Computed values

Within r²SCAN+U+rVV10 shifted to the HSE06 gap, CsNaFeBr4 [P-1] is found to have a long-wavelength refractive index of 1.74, a high-frequency dielectric constant of 3.02, a refractive index at a wavelength of 589 nm of 1.77, a static electronic birefringence of 0.031, a birefringence at 589 nm of 0.034 and a V-number of 30.
Within r²SCAN+rVV10 shifted to the HSE06 gap, diyttrium trisulfide [C2/c] is found to have a long-wavelength refractive index of 2.37, a high-frequency dielectric constant of 5.62, a refractive index at a wavelength of 589 nm of 2.52, a static electronic birefringence of 0.040, a birefringence at 589 nm of 0.051 and a photon energy at which the direct absorption coefficient reaches 1 μm⁻¹ of 2.95 eV. When Y2S3 (P21/m) is measured, the refractive index is 2.61 (at 589 nm, only one index listed).
TlAlW2O8 [P-3m1] was studied in r²SCAN shifted to the HSE06 gap, where its long-wavelength refractive index equals 1.87, its high-frequency dielectric constant equals 3.48, its refractive index at a wavelength of 589 nm equals 1.90, its static electronic birefringence equals 0.043, its birefringence at 589 nm equals 0.044 and its V-number equals 36.
Within r²SCAN+rVV10 shifted to the HSE06 gap, CH5SeSBr3 [P1] is found to have a long-wavelength refractive index of 2.84, a high-frequency dielectric constant of 8.08, a static electronic birefringence of 1.752, a birefringence at 589 nm of 2.110, a photon energy at which the direct absorption coefficient reaches 1 μm⁻¹ of 0.99 eV and a computed onset energy in excess of the band gap E_g of 0.06 eV.
Within r²SCAN shifted to the HSE06 gap, Rb2NpO4(O2) [Immm] is found to have a long-wavelength refractive index of 1.75, a high-frequency dielectric constant of 3.08, a refractive index at a wavelength of 589 nm of 1.80, a static electronic birefringence of 0.226, a birefringence at 589 nm of 0.228 and a photon energy at which the direct absorption coefficient reaches 1 μm⁻¹ of 2.62 eV.
Within r²SCAN+U shifted to the HSE06 gap, FeAmTeO6 [P-31c] is found to have a long-wavelength refractive index of 2.00, a high-frequency dielectric constant of 3.98, a refractive index at a wavelength of 589 nm of 2.07, a static electronic birefringence of 0.024, a birefringence at 589 nm of 0.022 and a V-number of 13.
Within r²SCAN shifted to the HSE06 gap+SOC, PbCd(SeO3)2 [R-3] is found to have a long-wavelength refractive index of 2.06, a high-frequency dielectric constant of 4.24, a refractive index at a wavelength of 589 nm of 2.13, a static electronic birefringence of 0.122, a birefringence at 589 nm of 0.122 and a V-number of 21.
Within r²SCAN+rVV10 shifted to the HSE06 gap, SrCaY4S8 [R3m] is found to have a long-wavelength refractive index of 2.17, a high-frequency dielectric constant of 4.72, a refractive index at a wavelength of 589 nm of 2.27, a static electronic birefringence of 0.034, a birefringence at 589 nm of 0.041 and a V-number of 16.